Within GGA-PBEsol, the band of the bend of SH bonded to Ge (the lower in wavenumber of 2 such; one mode per cell) at the reacting site before the step S-H* + SiMe3(NMe2) → S-SiMe3* + HNMe2 on (SH + H)/Ge(100)-(2×1) with one pair on every dimer and all pairs oriented alike along the row (1.3 nm² cell) (remark: not checked against measurements; rough, from few k-points) is found to have an infrared intensity (per cell, summed over both in-plane directions) of 54 km/mol. Within harmonic transition-state theory on RPBE//rev-vdW-DF2, the conversion of adsorbed CH3OH to adsorbed CH3O plus adsorbed hydrogen on Ru(0001) covered beforehand by 0.6 p-cymene per nm² (1.59 nm² cell, cymene: p-cymene) (remark: any barrier to entering the layer is left out) is found to have a log10 of the reaction probability per collision from the gas (300 °C, if the layer doesn't block it) of -8.6. Within transition-state theory on RPBE//r2SCAN+rVV10, the reaction H2(g) + Cl* → H* + HCl(g) (exchange with a surface group; the molecule's H atom bonds to the surface group's Cl atom, and the rest of the molecule stays on the surface) at a surface Al atom on otherwise clean AlSb(110) surface (a neighbouring Sb bears H, 1.61 nm² cell) (remark: not checked against measurements) is found to have a log10 of the rate of crossing the barrier in s⁻¹ (from the gas at 1 Torr, per free site, 400 °C) of -8.7, a log10 of the rate of crossing the barrier in s⁻¹ (from the gas at 1 Torr, per free site, 550 °C) of -6.4 and a log10 of the rate of crossing the barrier in s⁻¹ (from the gas at 1 Torr, per free site, 700 °C) of -4.8. S on O's site next to Zr on Si's site in alpha-quartz SiO2 (P3221) (charge +3, spin 1/2, about C1 symmetry, nucleus: Zr with 6 O at 1.88 to 2.63 Å, part of the defect, 3.82 Å from the atom with the most spin) was studied in HSE (remark: the isotropic part is numerically unsure by about 3 MHz; the isotropic part lacks core polarization), where its principal ⁹¹Zr hyperfine value (smallest in size) equals 0.23 MHz, its principal ⁹¹Zr hyperfine value (middle in size) equals 0.82 MHz and its principal ⁹¹Zr hyperfine value (largest in size) equals 1.25 MHz. The reaction O-H* + Ti(OiPr)4 → O-Ti(OiPr)3* + iPrOH (first ligand exchange) on chlorinated α-Al2O3(0001), with 5.1 terminal Cl and 5.1 bridging OH per nm² (1.37 nm² cell) was studied in rev-vdW-DF2//r2SCAN+rVV10 (remark: not checked against measurements), where its reaction energy (from the separated reactants to the separated products) equals 0.07 eV, its reaction energy (from the separated reactants to the separated products, at the best site found) equals -0.10 eV, its reaction energy (from the separated reactants to the adsorbed products, before desorption) equals -0.32 eV and its desorption energy of the gaseous product equals 0.38 eV. An O atom (bonded to 1 W at 1.81 Å, 1 Ga at 1.91 Å and 1 In at 2.34 Å; bonded to the added W; 6.3 Å into the amorphous InGaZnO4 from the other interface) at W on Ga's site with added H (charge +4; 6.8 Å into the amorphous InGaZnO4 from the interface) in a stack of a-SiO2 on a-InGaZnO4 was studied in PBEsol ΔSCF on HSE06 geometries (remark: atoms' shifts narrowly missed their lab check; one small model of the interface; includes a wider rearrangement of the stack; an unsure alignment), where its core-level O 1s binding-energy shift (relative to the same atom without the defect) equals 1.77 eV, its initial-state part of the O 1s shift (relative to the same atom without the defect) equals 2.01 eV and its final-state (screening) part of the O 1s shift (relative to the same atom without the defect) equals -0.24 eV. A Sc–Ca defect pair (ScGa–CaGa) in wurtzite GaN (P63mc) (charge +1, spin 1, about Cs symmetry, nucleus: Ga with 4 N at 1.92 to 1.96 Å, 1.96 Å from the atom with the most spin, mean of 2 alike) was studied in r2SCAN on HSE06 geometries (remark: the isotropic part lacks core polarization; in a test radical the isotropic part was over 25% off the all-electron value), where its isotropic ⁶⁹Ga hyperfine coupling a equals -45.3 MHz and its axial ⁶⁹Ga hyperfine coupling b (A∥ = a + 2b) equals 1.19 MHz. Within rev-vdW-DF2, AlH(CH3) adsorbed on Al/Ru-terminated RuAl(110) is found to have a shortest bond from adsorbate Al to surface Ru of 2.44 Å, a shortest bond from adsorbate Al to surface Al of 2.88 Å, a shortest bond from adsorbate H to surface Ru of 1.67 Å, a Al-C bond length within the adsorbate of 1.96 Å, a C-H bond length within the adsorbate of 1.10 Å and a Al-H bond length within the adsorbate of 1.98 Å.